DFT results

Crystal; Space group; System; Theory; a_iso(¹⁷O) [MHz]; Electron–nuclear dipolar coupling constant T for ¹⁷O (A∥ = A_iso + 2T) [MHz]; Quadrupolar coupling constant χ of oxygen-17 [MHz]; Spin-up minus spin-down electron count in the atom's Voronoi cell [electrons]
α-Al2O3; R-3c; Ca-Hf pair (Ca(Al)–Hf(Al)), charge +2, spin 1, about C1 symmetry, nucleus: O with 3 Al at 1.86 to 1.93 Å and 1 Ca at 2.14 Å, 2.14 Å from the atom with the most spin; PBEsol on HSE06 geometries; -22.1; -27.9; -4.55; 0.345